First-principles data

## barium tin oxide BaSn₂O₃ (Pnna, no. 52), neutral tin vacancy defect (Vac_Sn), 24 atoms per supercell
TM results
remark: doubtful
net spin moment of the cell: 0.333 μB
largest spin moment on one atom: 0.079 μB

## LaCu₂GeSi (I4mm, no. 107), aluminum dopant on a silicon site (Al_Si), sublattice concentration 1/5
HSE06 results
density of states within about 0.4 eV of the Fermi level: 0.257 states/eV per atom

## HfSeHBr (R3m)
rVV10 results
elastic constant C13: 10.82 GPa
elastic constant C33: 46.85 GPa
elastic constant C44: 8.68 GPa
Poisson's ratio (Hill average): 0.267

## hafnium disulphide (R3̄m, no. 166), 2D sheet, 3-layer stack
HSE12 results
ionization potential: 7.19 eV

## Ba2IrO4 (I4/mmm), Sn substituting for Ir, 1 in 5
SOGGA results
remark: doubtful: it includes the strain energy of another functional's geometry
substitution energy: -3.37 eV

## CsHg2GaSe4 (I222), (100) surface, 13.3 Å film
LDA results
ionization potential: 5.21 eV

## 6R-tantalum(IV) sulfide, indium dopant on a tantalum site (In_Ta) (site 1 of 2), sublattice concentration 1/8
TM results
remark: doubtful: it includes the strain energy of another functional's geometry
substitution energy: 2.83 eV

## (112̄0)-oriented Cd₂HgSSe₂ surface (P3m1, no. 156), 8.5 Å thick layer
PET-OMat-S (machine-learned potential) results
surface energy: 0.22 J/m²

## h-yttrium indium oxide, tungsten dopant on an indium site (W_In), sublattice concentration 1/6
N12 results
net spin moment of the cell: 0.918 μB
largest spin moment on one atom: 0.591 μB

## intermetallic Y₁₂Ni₆Sn (Im3̄, no. 204)
vdW-DF2 results
density of states within about 0.4 eV of the Fermi level: 0.840 states/eV per atom

## In₆P₂As₃Sb (P1, no. 1), sulfur dopant on a phosphorus site (S_P) (site 1 of 2), sublattice concentration 1/4
MACE-MPA-0 (machine-learned potential) results
substitution energy: -0.27 eV

## (010)-oriented intermetallic Ru₃GaAl₂ surface (Cmmm, no. 65), 6.3 Å thick layer
HSE06 results
calculated band gap: 0.00 eV

## iridium platinum germanide IrPtGe₂ (P2₁/m, no. 11), (010)-oriented surface, 5.5 Å thick layer
PBEsol results
remark: doubtful
density of states within about 0.2 eV of the Fermi level: 0.506 states/eV per atom

## WAs2 (C2/m)
HSE06 results
density of states within about 0.4 eV of the Fermi level: 0.257 states/eV per atom

## Cu5O8 (F-43m)
PBEsol results
net moment: 0.36 μB per atom

## calcium niobium nitride Ca₂NbN₃ (Cmc2₁, no. 36)
HSE06 results
calculated widest gap near the Fermi level: 3.938 eV
calculated gap between filled and empty levels: 3.938 eV